DFT results

r2SCAN+rVV10 gives the reaction O-Sn(NMe2)3* + NH2 → O-Sn(NMe2)2(NMeCH2)* + NH3 (hydrogen abstraction by a radical; following O-H* + Sn(NMe2)4 → O-Sn(NMe2)3* + HNMe2; the grafted Sn is bonded to one O of the surface) on α-cristobalite SiO2(101) surface with a single-silanol density of 4.9 nm⁻² (lateral cell area of 1.63 nm²) a d(N–H) at the TS (bond formed) of 1.62 Å, a TS bond length of the C–H bond that is cleaved of 1.17 Å and a lower bound on the imaginary mode frequency at the first-order saddle point of 66 cm^-1.
r2SCAN+rVV10 predicts that the reaction aniline → NHPh* + H* (by N-H scission) on bare W(110) slab (slab cell with a surface area of 1.13 nm²) has a dTS(N–H) of the bond cleaved in the reaction of 1.38 Å, a minimum possible magnitude of the transition state's imaginary frequency of 1381 cm^-1 and a ZPE contribution to the energy of the transition state measured from the separated reactants of -0.27 eV.